Simulation summary

Q: What does DFT-HSE06 give for the point defect Ru_Ti in rutile titanium(IV) oxide [P4_2/mnm] (charge +1, spin 3/2, about D2h symmetry)?
A: The spin population summed over all O atoms is 0.88 electrons, the spin population summed over all Ru atoms is 2.08 electrons and the spin population summed over all Ti atoms is 0.04 electrons.

Task: estimate the PBEsol on HSE06 geometries result for a nearest-neighbor Sr_Zr–V_O pair in monoclinic zirconium(IV) oxide [P2_1/c] (net charge -1, electron spin 1/2, host O site with 3 bonds to Zr averaging 2.09 Å, symmetry close to C1).
Answer: spin population summed over all O atoms 0.30 electrons, spin population summed over all Sr atoms 0.14 electrons and spin population summed over all Zr atoms 0.56 electrons

Task: estimate the r2SCAN on HSE06 geometries result for the point defect P_Si in zircon-type ZrSiO4 (q = 0, S = 1/2, approximate Cs symmetry) (remark: this charge is never the stable one).
Answer: spin population summed over all O atoms 0.19 electrons, spin population summed over all P atoms 0.01 electrons, spin population summed over all Si atoms 0.02 electrons and spin population summed over all Zr atoms 0.78 electrons